* Re₂(CO)₁₀ sublimation, molecular crystal, space group C2/c, 2 formula units per primitive cell: PBE0-D4//rev-vdW-DF2 (remark: the same calculation in rev-vdW-DF2 missed its lab check on differences between like compounds) magnitude of the static lattice energy (vibrations neglected) 101.9 kJ mol⁻¹, solid-to-gas enthalpy change at 298 K 97.2 kJ mol⁻¹, D4 term of the sublimation energy excluding zero-point and thermal effects 116.9 kJ mol⁻¹
* solid Hf(C5H5)2(Me)Cl, molecular crystal, space group P21/c, 4 formula units per primitive cell, hypothetical packing copied from the Zr analogue, an ordered model of a disordered crystal: r2SCAN-D4//rev-vdW-DF2 (remark: the same calculation in rev-vdW-DF2 missed its lab check on differences between like compounds) magnitude of the static lattice energy (vibrations neglected) 89.2 kJ mol⁻¹, heat of sublimation at 298 K (approximated as static energy − 2RT) 84.2 kJ mol⁻¹, D4 term of the sublimation energy excluding zero-point and thermal effects 50.4 kJ mol⁻¹